First-principles data

Task: estimate the r2SCAN+SOC result for Ta₃AlC₂ MAX phase (remark: The undoped crystal's own electrons and holes change the coefficient by 10 μV/K or more up to 10²⁰ per cm³ at 300 K, up to 10²¹ at 600 K and up to 10²¹ at 900 K, and the second set's often at heavier doping and lower temperature too. Those values, of which some even have their sign reversed, hang on the overlap, and on giving electrons and holes the same relaxation time. r2SCAN can close a real gap. HSE06 gives these bands no gap).
Answer: σ_c/τ (undoped, 300 K) 28 ×10¹⁸ per Ω m s, σ_c/τ (undoped, 600 K) 36 ×10¹⁸ per Ω m s and σ_c/τ (undoped, 900 K) 45 ×10¹⁸ per Ω m s

Q: What does r2SCAN+SOC give for Sn₂Sb₂Te₄S (P3̄m1) (remark: The undoped crystal's own electrons and holes change the coefficient by 10 μV/K or more up to 10¹⁸ per cm³ at 300 K, up to 10¹⁹ at 600 K and up to 10²⁰ at 900 K, and the second set's often at heavier doping and lower temperature too. Those values hang on the gap, and on giving electrons and holes the same relaxation time. r2SCAN usually makes a gap too narrow. HSE06 gives these bands a gap of 0.11 eV)?
A: The electrical conductivity per relaxation time σ/τ of the undoped material at 300 K is 0.18 ×10¹⁸ per Ω m s and the electrical conductivity per relaxation time σ/τ of the undoped material at 900 K is 3.3 ×10¹⁸ per Ω m s.

Q: What does HSE06+SOC give for BaMg₅Sb₄ (P3̄m1)?
A: The electrical conductivity per relaxation time σ/τ of the undoped material at 300 K is 6.7e-06 ×10¹⁸ per Ω m s.

Q: What does HSE06+SOC give for Ti₂FePtSb₂ (I4̄2d)?
A: The electrical conductivity per relaxation time σ/τ of the undoped material at 900 K is 0.0011 ×10¹⁸ per Ω m s.

Task: estimate the r2SCAN+SOC result for BaAgBiSe₃ (P2₁/m) (remark: The undoped crystal's own electrons and holes change the coefficient by 10 μV/K or more up to 10¹⁸ per cm³ at 600 K and up to 10¹⁹ at 900 K, and the second set's often at heavier doping and lower temperature too. Those values, of which some even have their sign reversed, hang on the gap, and on giving electrons and holes the same relaxation time. r2SCAN usually makes a gap too narrow. HSE06 gives these bands a gap of 1.00 eV).
Answer: undoped electrical conductivity over relaxation time along the best-conducting direction at 300 K 4.4e-05 ×10¹⁸ per Ω m s and undoped electrical conductivity normalised by relaxation time τ (second principal axis, 300 K) 1.2e-05 ×10¹⁸ per Ω m s

Task: estimate the HSE06+SOC result for LaMg₃As₃ (P6₃/mmc).
Answer: σ_c/τ (undoped, 600 K) 6.7e-05 ×10¹⁸ per Ω m s and σ_c/τ (undoped, 900 K) 0.0042 ×10¹⁸ per Ω m s

Task: estimate the HSE06+SOC result for Sb2TeSe2 (R-3m).
Answer: electrical conductivity per relaxation time σ/τ of the undoped material at 600 K 0.037 ×10¹⁸ per Ω m s and electrical conductivity per relaxation time σ/τ of the undoped material at 900 K 0.44 ×10¹⁸ per Ω m s

Task: estimate the HSE06+SOC result for BaAu₂SnS₄ (C222₁).
Answer: a-axis electrical conductivity per relaxation time σ/τ of the undoped material at 600 K 3.4e-06 ×10¹⁸ per Ω m s, σ_bb/τ at zero doping and T = 600 K 3.1e-06 ×10¹⁸ per Ω m s and σ_c/τ (undoped, 600 K) 4.5e-06 ×10¹⁸ per Ω m s

Task: estimate the r2SCAN+SOC result for SrCa3Si2 (Pmc21) (remark: The undoped crystal's own electrons and holes change the coefficient by 10 μV/K or more up to 10¹⁸ per cm³ at 600 K and up to 10¹⁹ at 900 K, and the second set's often at heavier doping and lower temperature too. Those values, of which some even have their sign reversed, hang on the gap, and on giving electrons and holes the same relaxation time. r2SCAN usually makes a gap too narrow. HSE06 gives these bands a gap of 0.81 eV).
Answer: σ_c/τ (undoped, 300 K) 7.7e-06 ×10¹⁸ per Ω m s

Q: What does HSE06+SOC give for In₄Sb₂S₉ (P3̄c1)?
A: The a-axis electrical conductivity per relaxation time σ/τ of the undoped material at 900 K is 0.0021 ×10¹⁸ per Ω m s and the σ_c/τ (undoped, 900 K) is 0.0034 ×10¹⁸ per Ω m s.

Q: What does r2SCAN+SOC give for Ba₂ZnSbP (P2₁/m) (remark: The undoped crystal's own electrons and holes change the coefficient by 10 μV/K or more up to 10¹⁸ per cm³ at 600 K and up to 10¹⁹ at 900 K, and the second set's often at heavier doping and lower temperature too. Those values hang on the gap, and on giving electrons and holes the same relaxation time. r2SCAN usually makes a gap too narrow. HSE06 gives these bands a gap of 0.92 eV)?
A: The undoped electrical conductivity over relaxation time along the third principal axis at 300 K is 5.8e-06 ×10¹⁸ per Ω m s.

Task: estimate the r2SCAN+SOC result for SnN2S2 (C2/m).
Answer: electrical conductivity per relaxation time σ/τ of the undoped material at 900 K 0.00016 ×10¹⁸ per Ω m s

Q: What does HSE06+SOC give for orthorhombic antimony selenide (Pnma)?
A: The electrical conductivity per relaxation time σ/τ of the undoped material at 600 K is 4.2e-05 ×10¹⁸ per Ω m s.

Q: What does HSE06+SOC give for Sb₂S₃ (antimony trisulfide) (R3̄m)?
A: The electrical conductivity per relaxation time σ/τ of the undoped material at 300 K is 1.7e-06 ×10¹⁸ per Ω m s.

Task: estimate the r2SCAN+SOC result for RbAuCl₄ (rubidium tetrachloroaurate) (C2/c) (remark: The holes are so heavy that they may hop rather than move in bands, which the calculation assumes).
Answer: electrical conductivity per relaxation time σ/τ of the undoped material at 900 K 2.4e-05 ×10¹⁸ per Ω m s

Task: estimate the r2SCAN+SOC result for ScSbTe3 (Pnma) (remark: The undoped crystal's own electrons and holes change the coefficient by 10 μV/K or more up to 10¹⁸ per cm³ at 600 K and up to 10¹⁹ at 900 K, and the second set's often at heavier doping and lower temperature too. Those values hang on the gap, and on giving electrons and holes the same relaxation time. r2SCAN usually makes a gap too narrow. HSE06 gives these bands a gap of 0.95 eV).
Answer: electrical conductivity per relaxation time σ/τ of the undoped material at 300 K 2.7e-06 ×10¹⁸ per Ω m s

Task: estimate the r2SCAN+SOC result for Ge7Si25 (P1) (remark: The undoped crystal's own electrons and holes change the coefficient by 10 μV/K or more up to 10¹⁹ per cm³ at 900 K, and the second set's often at heavier doping and lower temperature too. Those values hang on the gap, and on giving electrons and holes the same relaxation time. r2SCAN usually makes a gap too narrow. HSE06 gives these bands a gap of 1.04 eV).
Answer: undoped electrical conductivity over relaxation time along the third principal axis at 300 K 3.1e-06 ×10¹⁸ per Ω m s

Task: estimate the r2SCAN+SOC result for Ni2W(CN)8 (I4/mcm) (remark: The undoped crystal's own electrons and holes change the coefficient by 10 μV/K or more up to 10¹⁸ per cm³ at 900 K, and the second set's often at heavier doping and lower temperature too. Those values hang on the gap, and on giving electrons and holes the same relaxation time. r2SCAN usually makes a gap too narrow).
Answer: electrical conductivity per relaxation time σ/τ of the undoped material at 900 K 0.0034 ×10¹⁸ per Ω m s

Q: What does r2SCAN+SOC give for Na3As (P63/mmc) (remark: The undoped crystal's own electrons and holes change the coefficient by 10 μV/K or more up to 10¹⁸ per cm³ at 600 K and up to 10¹⁹ at 900 K, and the second set's often at heavier doping and lower temperature too. Those values, of which some even have their sign reversed, hang on the gap, and on giving electrons and holes the same relaxation time. r2SCAN usually makes a gap too narrow. HSE06 gives these bands a gap of 0.66 eV)?
A: The electrical conductivity per relaxation time σ/τ of the undoped material at 300 K is 1.3e-05 ×10¹⁸ per Ω m s.

Q: What does r2SCAN+SOC give for Y₃CuGeSe₇ (P6₃)?
A: The electrical conductivity per relaxation time σ/τ of the undoped material at 600 K is 6.1e-06 ×10¹⁸ per Ω m s.

Task: estimate the HSE06+SOC result for CdZn₄Te₅ (P3m1).
Answer: σ_c/τ (undoped, 900 K) 7.7e-05 ×10¹⁸ per Ω m s

Q: What does HSE06+SOC give for BaHfOS₂ (P4/mmm)?
A: The a-axis electrical conductivity per relaxation time σ/τ of the undoped material at 900 K is 3.5e-05 ×10¹⁸ per Ω m s and the σ_c/τ (undoped, 900 K) is 5.6e-06 ×10¹⁸ per Ω m s.

Task: estimate the r2SCAN+SOC result for Bi₂Ge₃Te₆ (R3m) (remark: The undoped crystal's own electrons and holes change the coefficient by 10 μV/K or more up to 10²⁰ per cm³ at 300 K, up to 10²⁰ at 600 K and up to 10²⁰ at 900 K, and the second set's often at heavier doping and lower temperature too. Those values, of which some even have their sign reversed, hang on the overlap, and on giving electrons and holes the same relaxation time. r2SCAN can close a real gap. HSE06 gives these bands no gap).
Answer: σ_c/τ (undoped, 300 K) 6.5 ×10¹⁸ per Ω m s, σ_c/τ (undoped, 600 K) 9.5 ×10¹⁸ per Ω m s and σ_c/τ (undoped, 900 K) 11 ×10¹⁸ per Ω m s

Q: What does HSE06+SOC give for Ba3AsN (C2/m)?
A: The undoped electrical conductivity over relaxation time along the best-conducting direction at 900 K is 0.00038 ×10¹⁸ per Ω m s, the undoped electrical conductivity normalised by relaxation time τ (second principal axis, 900 K) is 0.00033 ×10¹⁸ per Ω m s and the undoped electrical conductivity over relaxation time along the third principal axis at 900 K is 0.00026 ×10¹⁸ per Ω m s.

Task: estimate the HSE06+SOC result for orthorhombic barium metaplumbate.
Answer: electrical conductivity per relaxation time σ/τ of the undoped material at 300 K 0.00025 ×10¹⁸ per Ω m s, electrical conductivity per relaxation time σ/τ of the undoped material at 600 K 0.075 ×10¹⁸ per Ω m s and electrical conductivity per relaxation time σ/τ of the undoped material at 900 K 0.63 ×10¹⁸ per Ω m s

Q: What does HSE06+SOC give for AgRhGeS₄ (Imma)?
A: The a-axis electrical conductivity per relaxation time σ/τ of the undoped material at 900 K is 0.00076 ×10¹⁸ per Ω m s, the σ_bb/τ at zero doping and T = 900 K is 0.00064 ×10¹⁸ per Ω m s and the σ_c/τ (undoped, 900 K) is 0.00069 ×10¹⁸ per Ω m s.

Task: estimate the r2SCAN+SOC result for La₃(BO₃)S₃ (P1̄).
Answer: undoped electrical conductivity over relaxation time along the best-conducting direction at 900 K 3.8e-05 ×10¹⁸ per Ω m s, undoped electrical conductivity normalised by relaxation time τ (second principal axis, 900 K) 3.6e-05 ×10¹⁸ per Ω m s and undoped electrical conductivity over relaxation time along the third principal axis at 900 K 8.4e-06 ×10¹⁸ per Ω m s

Task: estimate the r2SCAN+SOC result for Sc₄OsCl₄ (C2/c) (remark: The undoped crystal's own electrons and holes change the coefficient by 10 μV/K or more up to 10¹⁸ per cm³ at 600 K and up to 10²⁰ at 900 K, and the second set's often at heavier doping and lower temperature too. Those values hang on the gap, and on giving electrons and holes the same relaxation time. r2SCAN usually makes a gap too narrow. HSE06 gives these bands a gap of 1.30 eV).
Answer: undoped electrical conductivity over relaxation time along the third principal axis at 900 K 0.037 ×10¹⁸ per Ω m s

Q: What does r2SCAN+SOC give for K₂CdPb (Cmcm) (remark: The undoped crystal's own electrons and holes change the coefficient by 10 μV/K or more up to 10¹⁸ per cm³ at 300 K, up to 10¹⁹ at 600 K and up to 10²⁰ at 900 K, and the second set's often at heavier doping and lower temperature too. Those values hang on the gap, and on giving electrons and holes the same relaxation time. r2SCAN usually makes a gap too narrow. HSE06 gives these bands a gap of 0.36 eV)?
A: The σ_c/τ (undoped, 300 K) is 0.067 ×10¹⁸ per Ω m s.

Task: estimate the r2SCAN+SOC result for SrYCuTe₃ (Cmcm) (remark: The undoped crystal's own electrons and holes change the coefficient by 10 μV/K or more up to 10¹⁹ per cm³ at 900 K, and the second set's often at heavier doping and lower temperature too. Those values hang on the gap, and on giving electrons and holes the same relaxation time. r2SCAN usually makes a gap too narrow. HSE06 gives these bands a gap of 0.97 eV).
Answer: electrical conductivity per relaxation time σ/τ of the undoped material at 300 K 3.4e-06 ×10¹⁸ per Ω m s

Task: estimate the r2SCAN+SOC result for InS (indium monosulfide) (P6₃/mmc).
Answer: electrical conductivity per relaxation time σ/τ of the undoped material at 600 K 1.6e-05 ×10¹⁸ per Ω m s

Task: estimate the r2SCAN+SOC result for Sc₂S₃ (scandium(III) sulfide) (C2/c).
Answer: electrical conductivity per relaxation time σ/τ of the undoped material at 600 K 1.2e-05 ×10¹⁸ per Ω m s